crystal, space group, theory, result
YZr3N4, Pm-3m, r2SCAN meta-GGA, ε_2 at 0.5 eV excluding the intraband (Drude) term 3.5; ε_2 at 0.75 eV excluding the intraband (Drude) term 12; ε_2 at 1 eV excluding the intraband (Drude) term 2.6; ε_2 at 1.25 eV excluding the intraband (Drude) term 1.2; ε_2 at 1.5 eV excluding the intraband (Drude) term 0.63; ε_2 at 2 eV excluding the intraband (Drude) term 0.28
C16H28Cl2N4PdS2, "P-1, No. 2", r²SCAN+rVV10, size of the Cl NMR quadrupolar coupling C_Q 35.7 MHz; highest nuclear quadrupole resonance frequency of chlorine 17.9 MHz
MgCaBaSbP, "Cmc21, No. 36", HSE06 hybrid DFT, computed E_gap 1.3 eV
OsRu3Ba4O12, "R-3m, No. 166", r2SCAN meta-GGA, net spin moment 0.0 μB per atom
LiKO, "Cmce, No. 64", r2SCAN meta-GGA, average net Bader charge per K atom 0.77 e; average net Bader charge per Li atom 0.86 e; average net Bader charge per O atom -1.63 e
Sc3Pd4Al2, P-3m1, r2SCAN meta-GGA, density of electronic states at ε_F 0.57 per eV per atom
Pt4Ni7, "P-1, No. 2", r2SCAN meta-GGA, rigidity modulus 87.5 GPa; Young's modulus 231 GPa; Poisson's ratio (μ) 0.32; ρ 14.3 g/cm3; bulk modulus (K) 213 GPa; Ranganathan–Ostoja-Starzewski anisotropy index 0.70
UScBa3S6, "R-3c, No. 167", r²SCAN+rVV10, average volume per atom 27 Å^3/atom
Rh6SrGeSb3, "P-6m2, No. 187", r2SCAN meta-GGA, density of states at the Fermi level with spin-orbit coupling 0.44 per eV per atom
Ga2CoTeO8, "Cmmm, No. 65", HSE06 hybrid DFT, max. abs. magnetic moment per Co atom (within atomic spheres) 0.85 μB
Rb3Bi2ScSe6, C2/m, r²SCAN+rVV10 shifted to the HSE06 gap, n(0) 2.78; high-frequency dielectric constant 7.72; n at 589 nm 3.21; long-wavelength refractive-index anisotropy 0.341; birefringence (λ = 589 nm) 0.619; photon energy hν at the 1 per micron onset of direct absorption 2.73 eV
Al5Ag6Mg, "Cmmm, No. 65", r2SCAN meta-GGA, worst-axis resistivity scaling figure of merit ρ_0 × λ 12.4 ×10⁻¹⁶ Ω m²